DFT results

Pm-3m ScAl3(100) on P-42m AgIn5Se8(001) by r²SCAN+rVV10 => shortest film–substrate distance 2.44 Å, dipole-induced potential shift at the interface -0.734 eV
P-6m2 WC(11-20) on I-42m Zr3GeO8(101) by r²SCAN+rVV10 => shortest film–substrate distance 1.93 Å, dipole-induced potential shift at the interface 1.29 eV
hexagonal Mn5Ge3 (manganese germanide) in P63/mcm, no. 193 by r²SCAN => lattice mismatch strain on Si(111) (best symmetry-preserving match) 7.1 %, minimum coincidence cell area A_min on Si(111) (misfit ≤ 2%) 231 Å², epitaxial strain on Si(111) (best simple symmetry-preserving lattice match) 7.1 %, epitaxial strain on Si(111) (best simple match) 7.1 %
orthorhombic LaGaO3(100) with a cubic Li2AgSb(110) overlayer by r²SCAN+rVV10 with HSE06 band edges => band offset VBM(Li2AgSb) − VBM(LaGaO3) 4.30 eV, band offset CBM(Li2AgSb) − CBM(LaGaO3) -0.541 eV
trigonal CaZn2P2(0001) with an InSe(0001) [P63/mmc] overlayer by r²SCAN+rVV10 with HSE06 band edges => band offset VBM(InSe) − VBM(CaZn2P2) -1.41 eV, band offset CBM(InSe) − CBM(CaZn2P2) -1.78 eV
cubic SrHg(110)/tetragonal Ba2ZnN2(001) by r²SCAN+rVV10 => shortest film–substrate distance 2.47 Å, dipole-induced potential shift at the interface 1.98 eV
Pmmn Ag3Sn(001) on R-3c TeO3(10-11) by r²SCAN+rVV10 with HSE06 band edges (remark: this method failed a lab check: a barrier's change between two metals on one substrate) => n-type SBH -0.205 eV, p-type SBH 3.35 eV
cubic InSb(110)/trigonal Sm2O2Se(01-11) by r²SCAN+rVV10 => interfacial work of separation 0.342 J/m², shortest film–substrate distance 2.29 Å, dipole-induced potential shift at the interface 0.796 eV